Computed values

[PBE] ZnSiAsSb in R3m: lattice constant a = 4.171 Å, lattice constant c = 20.42 Å, density = 4.697 g/cm³, mean distance to the nearest neighbour = 2.528 Å, shortest distance from As to its first shell of neighbours = 2.499 Å, longest distance from As to its first shell of neighbours = 2.561 Å
[PBEsol] Ge4Si in Imma, -2.25% biaxial strain in the (010) plane: volume = 21.6 Å³/atom
[MACE-MPA-0 (machine-learned potential)] V2TiRuO8 in Imm2: shear modulus (Hill average) = 80.70 GPa, Young's modulus (Hill average) = 213.6 GPa, Poisson's ratio (Hill average) = 0.323, longitudinal speed of sound in a polycrystal = 7.911 km/s, transverse speed of sound in a polycrystal = 4.044 km/s, elastic Debye temperature = 613.6 K
[PET-OMat-S (machine-learned potential)] Cu2Li in I4/mmm: elastic constant C11 = 59.10 GPa, elastic constant C12 = 85.67 GPa, elastic constant C13 = 62.81 GPa, elastic constant C33 = 93.44 GPa, elastic constant C44 = 53.64 GPa
[r2SCAN] HfWSi2O8 in Imm2, +2% biaxial strain in the (001) plane: volume = 10.1 Å³/atom
[PBE] Nd2SbO2 in I4/mmm, -1% biaxial strain in the (110) plane: volume = 21.2 Å³/atom
[PBE] BaPbZr2O6 in P4/mmm: mean electron effective mass = 0.92 m_e
[HSE06@PBE] HfSnO4 in Cmmm, +1.5% shear strain between [010] and [001]: theoretical smallest direct gap = 4.178 eV